DFT results

compound	space group	method	remark	enthalpy of formation [eV atom⁻¹]
hexagonal MoReTe4	P-6m2	r2SCAN	doubtful: it includes the strain energy of another functional's geometry	-0.05
Cs2K3LiO2Te	P-4m2	PBEsol	-	-1.14
TaSbS5	I4mm	PBE	-	-0.21
orthorhombic Mn2PdNi5	Pmmm	PBEsol	-	-0.08
MgCoTe2	P-4m2	PBEsol	not the ground state	-0.15
rhombohedral Li4AgInSi2	R-3m	PBE	doubtful: it includes the strain energy of another functional's geometry	-0.14
rhombohedral AuScTe2	R3m	PBE	-	-0.64
trigonal Ga4PAs3	P3m1	TPSS	doubtful: it includes the strain energy of another functional's geometry	-0.34
trigonal C2Ge5Si5	P3m1	MACE-MPA-0 (machine-learned potential)	-	0.31
rhombohedral TaNbCN	R3m	PBE	doubtful: it includes the strain energy of another functional's geometry	-0.83
NbMoS2Se2	P3m1	LDA	-	-0.99
In5As3Sb2	R3m	PBE	-	-0.17